rutile SnO$_{2}$, Ni substitutional on Sn, charge +1, spin 1/2, about C2v symmetry, nucleus: Ni with 6 O at 1.85 to 1.93 Å, part of the defect, 1.93 Å from the atom with the most spin by HSE06 hybrid DFT (remark: not checked against measurements) → C$_{Q}$(⁶¹Ni) -10.1 MHz, asymmetry parameter η 0.70
a-In–Ga–Zn–O with cation ratio In:Ga:Zn = 1:3:6, O atom (bonded to 2 Ga and 1 Zn; to 1 Ga and 2 Zn without the defect; 2.42 Å from the defect) at interstitial H (charge -1; as H on metal; nearest metals Zn at 1.6 Å, Zn at 1.7 Å, Zn at 2.9 Å, Zn at 3.1 Å and Zn at 3.2 Å) by r2SCAN meta-GGA (remark: not checked against measurements; a learned potential made the glass; usually not the lowest form at this charge; includes a lasting rearrangement of the glass; without the cell's charged background, about 0.2 eV higher per unit of positive charge; with the core hole its sign may differ) → initial-state ΔBE(O 1s) vs. the O mean in the defect-free film -0.17 eV, initial-state chemical shift of the O 1s XPS binding energy from the same atom's defect-free value -0.36 eV
Rh_1 on Pt(111) by transition-state theory on RPBE with r2SCAN+rVV10's prefactor (remark: the same calculation in r2SCAN+rVV10 missed its lab check on barriers) → rate constant k$_{hop}$(25 °C) per path, easiest direction 2.5e+08 s⁻¹, rate constant k$_{hop}$(100 °C) per path, easiest direction 1.5e+09 s⁻¹, rate constant k$_{hop}$(250 °C) per path, easiest direction 1.1e+10 s⁻¹, rate constant k$_{hop}$(400 °C) per path, easiest direction 3.5e+10 s⁻¹
NiSi (Pnma), Sc migration by the vacancy mechanism, on Ni's site, paired with a vacancy of Ni, axes b < a < c by r2SCAN meta-GGA (remark: not checked against measurements; an upper bound; activation energies built on it missed their lab check) → activation energy for migration in the [010] direction 2.56 eV, upper bound on the 3D migration barrier 3.12 eV, highest transition-state energy among the impurity hops, referenced to the ground-state impurity–vacancy complex 0.82 eV
S at the coincidence interface of Ru(0001) with bcc Ta(110), substituting on the most open Ru site, one solute atom per 0.76 nm², matched at 6:5 surface cells, rotated by 19.5°, Ta strained by 0.2% and -1.8% by r2SCAN meta-GGA (remark: not checked against measurements; an idealized interface, with no sites tried inside the Ta) → segregation energy ΔE$_{seg}$ from a bulk Ru substitutional site (negative if bound) -1.68 eV
a 6-layer stack of WSe2 in AbA BcB CaC BcB CaC BcB stacking, sites lettered from the bottom, anions in capitals by rev-vdW-DF2 with spin-orbit coupling (remark: not checked against measurements) → layer-resolved VBM weight (layer 6, numbered bottom to top) 4 %, E$_{CBM}$ at wave vector 0.56 × ΓK w.r.t. the vacuum above the top surface -4.114 eV, share of the CBM partial charge density in layer 1 from the bottom 14 %, share of the CBM partial charge density in layer 2 from the bottom 23 %, share of the CBM partial charge density in layer 3 from the bottom 22 %, share of the CBM partial charge density in layer 4 from the bottom 25 %
SiO$_{2}$/GaN system (polar GaN orientations), Ga atom (bonded to 3 N at 1.86 Å; 2.4 Å from the defect's centre; 3.2 Å into the GaN from the interface at the Ga face (0001) of GaN) at an N vacancy (charge +3; 3.9 Å into the GaN from the interface at the Ga face (0001) of GaN) in a stack by r2SCAN ΔSCF on HSE06 geometries (remark: atoms' shifts narrowly missed their lab check; one small model of the interface; an unsure alignment; a final state kept from drawing electrons into an empty level) → E$_{B}$(Ga 2p) − ⟨E$_{B}$⟩(Ga 2p inside defect-free GaN) 1.81 eV
Si dangling bond (backed by three C) with Sb in place of the Si near the interface of nitrided SiO2 on the polar faces of 4H-SiC, 0.7 Å into the 4H-SiC from interface 1, the Si face, (0001), of 4H-SiC against nitrided SiO2 by HISS (remark: one site in one model; shallow levels aren't counted) → lowest-formation-energy charge state with the Fermi level at the valence band edge of 4H-SiC 1 e, lowest-formation-energy charge state at the 4H-SiC conduction band minimum 0.00 e
C (Fd-3m), Zn on C's site, neutral, 2 unpaired electrons by HSE06 hybrid DFT (remark: rough, as its spin state depends on the k-points) → shortest Zn–C interatomic distance 1.76 Å, bond-stretching force constant k between Zn and its nearest C neighbor 28.0 eV/Å², Zn–C distance (2nd to 4th nearest C atoms) 1.81 Å, Zn–C stretching force constant for the 2nd to 4th nearest C atoms 17.8 eV/Å²
Rh(EtCp)(CO)2 adsorbed on Rh(111) precovered with 7.6 O per nm², 1.57 nm² cell by rev-vdW-DF2 (remark: the layer rearranges into a higher form than its reference, and a lower one may exist; the layer has a lower arrangement that the search missed; the search may have missed a lower arrangement of the layer) → q$_{Bader}$(ads) 0.26 e, work function change upon adsorption, ΔΦ -1.23 eV, highest unscaled harmonic adsorbate frequency ω$_{max}$ 3162 cm-1
otherwise clean silicon(001)-2×1, strained by +1.5% in-plane, reaction SiH2* → SiH* + H* (decomposition of an adsorbed fragment; the group's H moves to a surface Si atom that is two bonds from its site) bridging the two atoms of one dimer (Si and Si), 2.44 nm² cell by transition-state theory on rev-vdW-DF2//r2SCAN+rVV10 (remark: r2SCAN+rVV10 missed its lab check on barriers; the path was followed in a higher electronic state) → log10(k/s⁻¹) at 400 °C 5.9, log10(k/s⁻¹) at 600 °C 7.5, log10(k/s⁻¹) at 800 °C 8.5, log10(k/s⁻¹) at 1000 °C 9.3
gaseous Zr(SiMe3)(OMe)2, name: dimethoxo(trimethylsilyl)zirconium by ωB97M-V//ωB97X-D3(BJ) (remark: not checked against measurements) → adiabatic IE with rearrangement upon ionization 5.30 eV
HfZrO$_{4}$ (Pc, #7), Y substitutional on Hf, polar orthorhombic phase, Hf and Zr in alternate (001) planes, charge +1, spin 1, about C1 symmetry, nucleus: Zr with 7 O at 2.06 to 2.24 Å, 4.21 Å from the atom with the most spin by DD-PBE0 on HSE06 geometries (remark: a lower, rearranged state exists; the defect's images may have set the spin's place; the isotropic part lacks core polarization) → anisotropic component (A∥ − A$_{iso}$)/2 of the ⁹¹Zr hyperfine tensor -0.27 MHz
a-In–Ga–Zn–O with cation ratio In:Ga:Zn = 2:3:1, Ga atom (neighbours O at 1.82, 1.82, 1.90 and 1.92 Å; nearest metal Ga at 2.65 Å; 3.52 Å from the defect) at an O vacancy (charge +2; the missing O was bonded to 2 Ga and 1 Zn; nearest metals Ga at 2.0 Å, Zn at 2.1 Å, Zn at 2.7 Å, Ga at 3.2 Å and Ga at 3.2 Å) by r2SCAN meta-GGA (remark: not checked against measurements; a learned potential made the glass; includes a lasting rearrangement of the glass; without the cell's charged background, about 0.2 eV higher per unit of positive charge; with the core hole its sign may differ) → initial-state ΔBE(Ga 1s) vs. the Ga mean in the defect-free film 0.76 eV, initial-state chemical shift of the Ga 1s XPS binding energy from the same atom's defect-free value 0.69 eV
Sn(NMe2)4 adsorbed on bare bixbyite In2O3(111), coverage 0.56 per nm², intact by ωB97M-V//r2SCAN+rVV10 (remark: not checked against measurements; a bond of the surface opens) → E$_{ads}$ (negative for stable adsorption) -3.18 eV
RuAl (Pm$\bar{3}$m, #221), random substitution of ruthenium by zinc, 6.1 per 100 lattice sites, or 12% of the Ru sites by DFT (PBEsol) → typical Zn–Zn nearest-neighbor distance 3.86 Å, typical d$_{NN}$(Zn→Ru) 2.83 Å, typical d$_{NN}$(Zn→Al) 2.61 Å, typical Ru–Ru nearest-neighbor distance 2.96 Å, typical d$_{NN}$(Ru→Al) 2.51 Å, typical Al–Al nearest-neighbor distance 2.87 Å
baddeleyite (ZrO$_{2}$), complex of a Mg substitutional on Zr and a Mg substitutional on Zr, in its lowest form at each charge by r2SCAN meta-GGA (remark: the pair may not be bound; not checked against measurements) → lowest of the three principal elastic dipole components, charge -4, Fermi level pinned to the VBM (positive = lattice dilation) -3.5 eV, second-largest principal value of the elastic dipole tensor P$_{ij}$ at q = -4 with the Fermi level at the valence band edge (positive sign for expansion) 0.3 eV, largest principal value of the elastic dipole tensor in charge state -4 with the Fermi level at the VBM (positive for lattice expansion) 16.0 eV
fluorinated monoclinic HfO2(001), with 7.6 bridging F per nm², recoil ejection of F from the surface, kick 50° from the outward normal at a random open azimuth to the F atom, which has 2 F-Hf bonds to the surface and is outermost, 1.06 nm² cell at 0 K by r2SCAN meta-GGA (remark: not checked against measurements) → energy required to fully detach neutral F without re-optimisation of any atomic positions 7.33 eV
bare Mo(110) surface, band of the symmetric Mo-C stretch of CH2 bonded to C and three Mo (mixed with the skeletal bend at CH2 bonded to C and three Mo; skeletal bend at Mo bonded to C and 10 Mo; one mode per cell) at the reacting site before the step Et* → CH2=CH2* + H* (earlier: Et is adsorbed alone), 1.1 nm² cell by rev-vdW-DF2 → average length of the stretching bonds 2.283 Å
As vacancy in the interfacial region of pseudomorphic In$_{0.5}$Ga$_{0.5}$As on InP(001), 9.6 Å into the In0.5Ga0.5As from interface 2, at a site bonded to 2 Ga + 2 In by HSE06 hybrid DFT (remark: one site in one model; one charge is only metastable; not converged with the cell's size; this method missed its lab check; includes rebonding) → E$_{T}$,vert(0→-1) − E$_{V}$(In$_{0.5}$Ga$_{0.5}$As) 1.09 eV, lattice relaxation energy following the vertical 0 → -1 transition 0.40 eV, E$_{T}$,vert(-1→0) − E$_{V}$(In$_{0.5}$Ga$_{0.5}$As) 0.39 eV, lattice relaxation energy following the vertical -1 → 0 transition 0.30 eV, ΔQ between the relaxed geometries of charge states 0 and -1 8.1 amu^½ Å
InGaZnO$_{4}$ (P2/m, #10), complex of antisite Ga on the Zn sublattice and a vacancy on the In sublattice, with its cations ordered, on the In site with 6 O neighbours at a mean 2.19 Å, net spin 1 μB at charge -1 and 0 μB at charge -2 by DD-r2SCAN (remark: from an extrapolated curve; such barriers missed their lab check, and real ones can be far lower) → classical hole-capture energy barrier from the crossing of the configuration-coordinate curves, initial charge -2 0.16 eV
gas-phase metathesis CpNi(C₃H₅) + SiCl$_{4}$ → CpNiCl + SiCl$_{3}$CH$_{2}$CHCH$_{2}$ by ωB97M-V//ωB97X-D3(BJ) (remark: not checked against measurements) → ΔH$_{rxn}$ at 298 K -7.1 kJ/mol, reaction Gibbs free energy (T = 100 °C, p = 1 bar) -23.3 kJ/mol, reaction Gibbs free energy (T = 200 °C, p = 1 bar) -26.6 kJ/mol, reaction Gibbs free energy (T = 300 °C, p = 1 bar) -29.8 kJ/mol, reaction Gibbs free energy (T = 400 °C, p = 1 bar) -32.7 kJ/mol
NH2NH adsorbed on Ir(211) precovered with 1.6 hfac per nm², 1.82 nm² cell, hfac: hexafluoroacetylacetonate by rev-vdW-DF2 (remark: this method missed its lab check on clean surfaces; the clean surface's cell may differ in width) → E$_{ads}$ − E$_{ads}$(clean surface), positive if weaker -0.17 eV
the reaction Al(CH3)2* + ZrF4* → Al(CH3)2F* + ZrF3* on Al-terminated D023-ZrAl3(110) by rev-vdW-DF2 (remark: this method puts whole depositions too far uphill) → energy change of the surface reaction, each species adsorbed on its own 0.46 eV
amorphous In-Zn oxide (In:Zn = 2:1), In atom (bonded to 5 O at 2.08 to 2.24 Å), defect-free, quenched sample 4 by HSE06 on r2SCAN geometries (remark: such values missed their lab check, which had only other elements; a learned potential made the glass) → ¹¹⁵In quadrupole coupling C_Q (eQV_zz/h) 340 MHz
Sr$_{5}$Ti$_{4}$O$_{13}$:La,Sc (RP structure, 1 La_Sr and 1 Sc_Ti per 2 f.u.), lowest arrangement found, stress-free, space group P1 by r2SCAN+rVV10 (remark: not checked against measurements) → average bond length d$_{av}$ of Sc 2.060 Å, shortest nearest-neighbour bond length at Sc sites 2.048 Å, effective coordination number (ECN) of scandium 6, maximum displacement of scandium atoms from their ideal sites 0.04 Å, maximum displacement of oxygen atoms from their ideal sites 0.43 Å
Si$_{0.5}$Ge$_{0.5}$(100)-(2×1) at 1 ML H coverage (one H on each dimer atom), gain peak (mostly the wag of CH2 bonded to C and N) in the infrared difference spectrum (after less before, reacting groups only, field normal to the surface, 20 cm-1 line width) of the step Si-H* + Hf(NEtMe)4 → Si-Hf(NEtMe)3* + HNEtMe, 1.2 nm² cell by r2SCAN+rVV10 (remark: one random arrangement of the alloy; the product may have lower forms) → ω$_{harm}$ 1369 cm-1
loss of H⁺ from [Ru(NO$_{3}$)$_{2}$(H$_{2}$O)$_{4}$]⁺ to give [Ru(NO$_{3}$)$_{2}$(OH)(H$_{2}$O)$_{3}$] in water, ligand, in any protonation state: nitrate by ωB97M-V/SMD//B3LYP-D4 with no outer waters and a literature proton hydration energy (remark: this method missed its lab check; the method's mean absolute error on like measurements is 4.1 log units) → pK_a at 25 °C -3.4, standard reaction Gibbs energy at 25 °C -19.4 kJ/mol
α-cristobalite SiO2(101) with 4.9 single silanols per nm², band of the scissor of CH2 bonded to C and N (mixed with the antisymmetric deformation of CH3 bonded to C; 2 modes per cell) at the reacting site after the step O-SiMe3* + SiH2(NEt2)2 → O-SiH2(NEt2)* + SiMe3(NEt2) (earlier: SiMe3(NMe2) binds at O-H and loses NMe2 as HNMe2), 1.6 nm² cell by r2SCAN+rVV10 (remark: such values missed their lab check in r2SCAN+rVV10; the product may have lower forms) → intensity-weighted harmonic frequency ΣI_iω_i/ΣI_i 1488 cm-1, harmonic vibrational frequency upon H-to-D isotopic substitution 1079 cm-1
wurtzite AlN (P6$_{3}$mc, #186), complex of a Ge substitutional on Al and a vacancy on the N sublattice, net spin 0 μB at charge -2 and 1 μB at charge -3 by r2SCAN meta-GGA → mass-weighted atomic displacement between the relaxed -2 and -3 charge states 2.41 amu^½ Å, peak atomic displacement for the -2/-3 charge-state pair 0.38 Å
gaseous Ti(NH2)3, name: triamidotitanium by binary-encounter-Bethe (BEB) theory on G0W0 levels//ωB97X-D3(BJ) (remark: not checked against measurements) → total electron-impact ionization cross section Q$_{ion}$(8 eV) 0.105 Å², total electron-impact ionization cross section Q$_{ion}$(10 eV) 0.455 Å², total electron-impact ionization cross section Q$_{ion}$(12 eV) 1.38 Å², total electron-impact ionization cross section Q$_{ion}$(15 eV) 3.01 Å², total electron-impact ionization cross section Q$_{ion}$(20 eV) 5.81 Å², total electron-impact ionization cross section Q$_{ion}$(30 eV) 9.51 Å²
amorphous HfO$_{2}$ layer between (001)-oriented TiN electrodes, interstitial F (1.7 Å into the amorphous HfO2 from the electrode's outer plane; nearest its centre are F at 0.0 Å, Ti at 2.0 Å and Hf at 2.1 Å) in a stack by PBEsol on r2SCAN geometries (remark: atoms' shifts narrowly missed their lab check; one small model of the interface; the stack has a lower, rebuilt form; includes a wider rearrangement of the stack; atoms move off their sites) → initial-state N 1s XPS shift produced by the defect at a single atomic site 2.7 Å from its center -0.28 eV, initial-state N 1s XPS shift produced by the defect at a single atomic site 2.8 Å from its center -0.14 eV, initial-state O 1s XPS shift produced by the defect at a single atomic site 2.8 Å from its center -0.16 eV, initial-state Ti 2p XPS shift produced by the defect at a single atomic site 3.1 Å from its center 0.05 eV, initial-state N 1s XPS shift produced by the defect at a single atomic site 3.2 Å from its center 0.09 eV, initial-state Ti 2p XPS shift produced by the defect at a single atomic site 3.2 Å from its center 0.09 eV